Simulation summary

Calculations on Co1 Pt5 (space group P-62m) with WC yield an average DOS within approximately ±0.2 eV of the Fermi level of 1.492 states/eV per atom, an electron spin polarization in an energy window around E_F of -38.64 % and a largest local spin magnetic moment μ_spin of 2.098 Bohr magnetons. With rVV10, we obtain for Pb substituting for As (Pb_{As}) (3-fold site) in As3 Se2 (space group R-3m) (1 of 21 replaced) a substitution energy of -0.62 eV. Calculations on As2 Si1 Zn1 (space group Ama2) with DFT-r2SCAN yield a heat of formation of -0.22 eV atom⁻¹. In the lab, As2 Si1 Zn1 (I-42d) shows a formation enthalpy of -92.9 kJ/mol. Calculations on the (110) Ag4 Ge2 La3 Sn2 surface (space group C2/m) (12.9 Å slab) with MACE-MPA-0 (machine-learned potential) yield a surface energy γ of 0.88 J m-2.